DFT results

AsCa2Cd2Ge2LaO12 in I41/acd by hybrid DFT (HSE06) -> computed energy band gap 3.80 eV
As4BiO20Sb3 in P1 by hybrid DFT (HSE06) -> computed energy band gap 3.27 eV
(021)-oriented C4UZr3 surface in Cmmm by DFT (r2SCAN) (remark: on (021), N next to U, H to C and U) -> energy barrier for NH3 dissociation from the molecularly adsorbed state (r²SCAN) 0.65 eV, r2SCAN TS energy for NH3 dissociation relative to the gas-phase molecule and clean surface -0.16 eV
MnFeCo2 in P4/mmm, (101) surface by DFT (r2SCAN) -> specific surface energy 2.61 J/m2
InMnPdRh in P21/m by DFT (r2SCAN) -> cell volume per atom 15.7 A^3/atom
La2IrAg in P21/m by DFT (r2SCAN) -> bulk elastic modulus 60 GPa
AlBiTi5 in I4/mmm by DFT (r2SCAN) -> shear modulus G 39 GPa, Young's modulus 104 GPa
(041)-oriented AcGeSn surface in Cmmm by DFT (r2SCAN) -> specific surface energy 0.68 J/m2
Cs2MoO12PbW2 in C2 by DFT (r2SCAN) -> total magnetic moment per atom 0.00 μB per atom
FeGaO6Y2 in P31m by DFT (r2SCAN) -> ΔHf -2.89 eV/atom
As4BaRu4Sr in P4/mmm by DFT (r2SCAN) -> ΔHf -0.79 eV/atom
AlCsSiTa8Te8 in P4 by r²SCAN+rVV10 -> cell volume per atom 27.1 A^3/atom
BiIn8 in I4/mmm by r²SCAN+rVV10 -> cell volume per atom 26.5 A^3/atom
beta-O4TeV by hybrid DFT (HSE06) -> computed energy band gap 3.49 eV
Ca6Sn13Te20 in P4/mmm by r²SCAN+rVV10 -> total magnetic moment per atom 0.00 μB per atom
Ag3FS in P-1 by r²SCAN+rVV10 -> cell volume per atom 16.3 A^3/atom